DFT results

Formula	Space group	Case	Functional	Remark	Result
Ag<sub>6</sub>SeSF<sub>2</sub>	P1, triclinic	hole transport	HSE06 with spin–orbit coupling	-	Seebeck coefficient α for a doping density of 1e+18/cm³ at 900 K 680 μV/K; Seebeck coefficient α for a doping density of 1e+19/cm³ at 900 K 485 μV/K; Seebeck coefficient α for a doping density of 1e+20/cm³ at 900 K 288 μV/K; Seebeck coefficient α for a doping density of 1e+21/cm³ at 900 K 106 μV/K
fluornatrocoulsellite (Na<sub>3</sub>CaMg<sub>3</sub>AlF<sub>14</sub>)	-	electrons as charge carriers	r2SCAN with spin–orbit coupling	-	Seebeck coefficient α for a doping density of 1e+18/cm³ at 900 K -561 μV/K; Seebeck coefficient α for a doping density of 1e+19/cm³ at 900 K -364 μV/K; Seebeck coefficient α for a doping density of 1e+20/cm³ at 900 K -176 μV/K
CdO	F-43m	holes	HSE06 with spin–orbit coupling	-	Seebeck coefficient α for a doping density of 1e+18/cm³ at 900 K 547 μV/K; Seebeck coefficient α for a doping density of 1e+19/cm³ at 900 K 606 μV/K; Seebeck coefficient α for a doping density of 1e+20/cm³ at 900 K 412 μV/K; Seebeck coefficient α for a doping density of 1e+21/cm³ at 900 K 220 μV/K
LaCoC<sub>2</sub> (lanthanum cobalt carbide)	Cc, monoclinic	electrons as charge carriers	r2SCAN with spin–orbit coupling	The undoped crystal's own electrons and holes change the coefficient by 10 μV/K or more up to 10²⁰ per cm³ at 300 K, up to 10²¹ at 600 K and up to 10²¹ at 900 K, and the second set's often at heavier doping and lower temperature too. Those values hang on the gap, and on giving electrons and holes the same relaxation time. r2SCAN usually makes a gap too narrow. HSE06 gives these bands a gap of 0.31 eV	Seebeck coefficient α for a doping density of 1e+18/cm³ at 900 K -33 μV/K; Seebeck coefficient α for a doping density of 1e+19/cm³ at 900 K -34 μV/K; Seebeck coefficient α for a doping density of 1e+20/cm³ at 900 K -46 μV/K; Seebeck coefficient α for a doping density of 1e+21/cm³ at 900 K -110 μV/K
AuRhS<sub>2</sub> (gold rhodium sulfide)	R-3m, rhombohedral	electrons as charge carriers	HSE06 with spin–orbit coupling	-	Seebeck coefficient α for a doping density of 1e+18/cm³ at 900 K -682 μV/K; Seebeck coefficient α for a doping density of 1e+19/cm³ at 900 K -485 μV/K; Seebeck coefficient α for a doping density of 1e+20/cm³ at 900 K -290 μV/K; Seebeck coefficient α for a doping density of 1e+21/cm³ at 900 K -127 μV/K
Ca<sub>3</sub>Al<sub>2</sub>P<sub>4</sub> (calcium aluminum phosphide)	C2/c, monoclinic	hole transport	r2SCAN with spin–orbit coupling	-	Seebeck coefficient α for a doping density of 1e+18/cm³ at 900 K 566 μV/K; Seebeck coefficient α for a doping density of 1e+19/cm³ at 900 K 370 μV/K; Seebeck coefficient α for a doping density of 1e+20/cm³ at 900 K 187 μV/K; Seebeck coefficient α for a doping density of 1e+21/cm³ at 900 K 71 μV/K
scheelite-type LiBiF<sub>4</sub>	-	hole transport	HSE06 with spin–orbit coupling	-	Seebeck coefficient α for a doping density of 1e+18/cm³ at 900 K 777 μV/K; Seebeck coefficient α for a doping density of 1e+19/cm³ at 900 K 579 μV/K; Seebeck coefficient α for a doping density of 1e+20/cm³ at 900 K 381 μV/K; Seebeck coefficient α for a doping density of 1e+21/cm³ at 900 K 184 μV/K
Hg<sub>2</sub>CdS<sub>3</sub> (mercury cadmium sulfide)	Cmc2<sub>1</sub>, orthorhombic	hole transport	HSE06 with spin–orbit coupling	-	Seebeck coefficient α for a doping density of 1e+18/cm³ at 900 K 677 μV/K; Seebeck coefficient α for a doping density of 1e+19/cm³ at 900 K 510 μV/K; Seebeck coefficient α for a doping density of 1e+20/cm³ at 900 K 315 μV/K; Seebeck coefficient α for a doping density of 1e+21/cm³ at 900 K 139 μV/K